Computed values

At the DFT (PBEsol) level, Cs4OI2 [I4/mmm] shows a volume per atom of 45.6 Å³ per atom.
According to DFT (PBEsol), Ba2MnTeO6 [Fm-3m] (remark: not the ground state; without LO-TO splitting) has a maximum zone-center phonon frequency (no LO-TO splitting) of 538 cm^-1.
At the HSE06 hybrid DFT level, Zr6In2N [Fm-3m] shows a heat of formation of -0.62 eV per atom.
According to HSE06 hybrid DFT, Sc3In [P6_3/mmc] (at the lattice parameters of Ti3In) has a calculated energy gap of 0.00 eV.
At the r2SCAN meta-GGA level, β-WB [Cmcm] shows a wavenumber of the lowest-lying optical phonon at the Brillouin zone centre (negative if imaginary) of 159.2 cm^-1.
According to DFT (PBEsol), BaRu2BP [I4mm] has a resistivity–mean free path product in the basal plane of 28.70 10⁻¹⁶ Ω m², a c-axis resistivity scaling figure of merit (ρ0λ) of 54.74 10⁻¹⁶ Ω m², a Hill-averaged Poisson ratio of 0.266, a longitudinal wave speed cL in a polycrystal of 4.875 km s⁻¹, a transverse acoustic velocity vT in polycrystalline form of 2.752 km s⁻¹ and a ΘD (elastic) of 346.3 K.
According to DFT-LDA, Ti3Cu2Zn [P4/mmm] has a magnetic moment per atom of 0.18 μB/atom.
At the revPBE0 level, LiIBr2 [P6_3/mmc] (uniaxial strain ε = +2% along [1-100]) shows a calculated min. direct gap of 2.567 eV.
According to PET-OMat-S (machine-learned potential), Ge5SiN8 [F-43m] (+1.5% biaxial strain in the (111) plane) has an E_strain of 7.579 meV atom⁻¹ and a mean in-plane stress (negative in compression) of 7.986 GPa.
According to r2SCAN meta-GGA, PoGa2Se4 [I4/m] has a wavenumber of the lowest-lying optical phonon at the Brillouin zone centre (negative if imaginary) of 78.43 cm^-1, an orientationally averaged electronic relative permittivity εr,∞ of 8.165, a long-wavelength refractive index n∞ averaged over polarisation directions of 2.857 and an optical birefringence (extraordinary minus ordinary) of -0.399.
At the DFT-LDA level, In2ZrF6 [P-3m1] ((0001) plane strained biaxially by -2.4%) shows a volume per atom of 15.9 Å³ per atom.
According to HISS, In4AsBi3 [Pmm2] has a volume per atom of 34.9 Å³ per atom.